At the r²SCAN level, the (11-20) surface of V2RhC [R3m] (5.7 Å film) shows a density of states within about 0.2 eV of the Fermi level of 0.871 states/eV per atom.
According to GGA-PBEsol, a (001)-oriented monoclinic N3 Sc2 Zr2 surface [C2/m] (16.3 Å thick layer) has a density of states within about 0.2 eV of the Fermi level of 0.526 states/eV per atom.
At the WC level, a (001) thin film of V2 W5 (~14 Å slab cut parallel to {310} of the cubic parent structure, with Ta occupying the outermost W sites) shows a density of states within about 0.2 eV of the Fermi level of 0.760 states/eV per atom.
At the SCAN+rVV10 level, a (100)-oriented tetragonal Pt2 Sc1 Zn1 surface [I4̄m2] (3.8 Å thick layer) shows a density of states within about 0.2 eV of the Fermi level of 0.482 states/eV per atom.